Calculations on the reaction O-Sn(iPr)(NMe2)2* + NH3 → O-Sn(iPr)(NH2)(NMe2)* + HNMe2 (co-reactant's ligand exchange; following O-H* + Sn(iPr)(NMe2)3 → O-Sn(iPr)(NMe2)2* + HNMe2; the grafted Sn is bonded to one O of the surface) on α-cristobalite SiO2(101) with 4.9 single silanols per nm² (1.63 nm² cell) with RPBE//r2SCAN+rVV10 (remark: not checked against measurements) yield an adsorption energy E_ads of the reactant (negative = exothermic) of -0.31 eV, an E(separated products) − E(separated reactants) of -0.30 eV, a reaction energy from separated reactants to separated products at the most favorable site found of -0.45 eV, a ΔE (separated reactants → adsorbed products, before desorption) of -0.25 eV and an energy change on desorption of the product molecule (adsorbed → gas) of -0.05 eV.
Calculations on an O atom (bonded to 3 In; 3.23 Å from the defect) at two interstitial H from a split H2 (charge 0; as one H on metal and a hydroxyl; the metals nearest to either H are In at 1.7 Å, Ga at 2.5 Å, In at 2.7 Å, In at 2.8 Å and In at 3.0 Å) in amorphous InGaO_x (In/Ga = 2/1) with HSE06 on r2SCAN geometries (remark: such values missed their lab check; a learned potential made the glass) yield an oxygen-17 quadrupolar coupling C_Q of 4.62 MHz.
Calculations on an ordered monolayer of the phosphonic acid C12H24F3O3P (R-PO(OH)2 → RPO3H* + ½ H2, R = 12,12,12-trifluorododecyl) on clean RuAl(110) with BEEF-vdW on rev-vdW-DF2 geometries (remark: this kind of calculation missed its lab check; r2SCAN+rVV10's magnetism here may be an artefact) yield a molecular surface concentration (3.19 or 3.99, whichever has the lower energy per molecule) of 3.19 molecules/nm².
Calculations on an O atom (bonded to 1 In, 2 Ga and 1 Zn at 1.83 to 2.11 Å) in amorphous In-Ga-Zn-O (In:Ga:Zn = 1:4:1) (defect-free, quenched sample 7) with HSE06 on r2SCAN geometries (remark: such values missed their lab check; a learned potential made the glass) yield an oxygen-17 quadrupolar coupling C_Q of -2.80 MHz.
With PW6B95-D3(BJ)//ωB97X-D3(BJ), we obtain for an intermediate of the gas-phase ligand exchange Nb(N(CH3)2)5 + Al(CH3)3 → Nb(N(CH3)2)4(CH3) + Al(N(CH3)2)(CH3)2 (singlet, with both the old and the new bonds, off the path) (remark: not checked against measurements) an enthalpy change from the free reactants at 298 K of -87.5 kJ/mol.
With r2SCAN+rVV10, we obtain for the reaction Ga(CH3)3(g) → Ga(CH3)2* + CH3* (dissociative adsorption) at the two atoms of one dimer (bare As and bare As) on bare InAs(001)-β2(2×4) (the dimer is a top one, 2.96 nm² cell) (remark: not checked against measurements) an E_ads before reaction (negative = bound) of -0.71 eV and an E(product) − E(separated reactants) of -1.33 eV.
With PBE0-D3(BJ)//ωB97X-D3(BJ), we obtain for the gas-phase protolysis SiH3N(CH3)2 + CH3C(O)OH → SiH2(N(CH3)2)(OC(CH3)(O)) + H2 (remark: the same calculation in ωB97M-V missed its lab check on activation energies) a 298 K activation enthalpy for the singlet channel measured from the separated-reactant asymptote of 60.7 kJ/mol.
With r2SCAN molecular dynamics, we obtain for one impact of a neutral 50 eV Ar atom on rearranged form of amorphous Si3N4 with F and NH (incident at 30° from the normal, on a line that passes 1.59 Å from H 1.0 Å below the top and 1.66 Å from N 1.8 Å below the top, slab at 0 K, at the moment of the greatest force on the projectile) (remark: one trajectory, not a mean; a learned potential made the glass) a force acting on the projectile of 34.8 eV/Å, a distance between the projectile and the nearest N atom of 1.51 Å and a projectile kinetic energy of 19.55 eV.